{"compound": "clean Ru(0001) surface", "system": "Cl atom (in Cl2MoO; bonded to Mo, and to Ru of the surface) of the adsorbed product of the step MoO2Cl2 → MoOCl2* + O*, surface coverage 0.99 nm⁻²", "method": "r²SCAN ΔSCF on r²SCAN+rVV10 geometries", "remark": "not checked against measurements; the product may have lower forms", "ΔBE(Cl 2p3/2) vs. Cl bonded to Mo in MoO2Cl2(g) (adsorbate-free surface work function Φ added) [eV]": -2.64, "initial-state Cl 2p3/2 chemical shift referenced to Mo-bonded Cl in the free MoO2Cl2 molecule, after adding the surface's pre-adsorption work function [eV]": 0.25, "Cl 2p3/2 final-state shift (screening part only) vs. Mo-bonded Cl in MoO2Cl2(g), after adding the adsorbate-free surface work function [eV]": -2.89}
{"compound": "gas-phase dissociation Mg(OMe)⁺ → Mg + OCH3⁺ (rearranged)", "method": "ωB97M-V//ωB97X-D3(BJ)", "remark": "not checked against measurements", "dissociation energy at 0 K [eV]": 2.13}